First-principles data

baddeleyite-type HfO2, substitutional Ti on the Hf site next to the Li interstitial, charge -1, spin 1, about C1 symmetry, nucleus: O with 2 Hf at 2.00 to 2.08 Å, 1 Li at 2.07 Å and 1 Ti at 2.19 Å, 2.19 Å from the atom with the most spin by DD-PBE0 on HSE06 geometries -> isotropic ¹⁷O hyperfine coupling a 2.22 MHz, axial ¹⁷O hyperfine coupling b (A∥ = a + 2b) -0.74 MHz, quadrupole coupling eQVzz/h of ¹⁷O -0.71 MHz, net spin on the atom (in its Voronoi cell) 0.033 electrons
alpha-Al2O3, substitutional Mo on the Al site, charge +1, spin 1, about C1 symmetry, nucleus: O with 3 Al at 1.85 to 2.01 Å and 1 Mo at 1.99 Å, 1.99 Å from the atom with the most spin by PBEsol on HSE06 geometries -> isotropic ¹⁷O hyperfine coupling a 0.90 MHz, axial ¹⁷O hyperfine coupling b (A∥ = a + 2b) 3.33 MHz, quadrupole coupling eQVzz/h of ¹⁷O 1.91 MHz, net spin on the atom (in its Voronoi cell) 0.104 electrons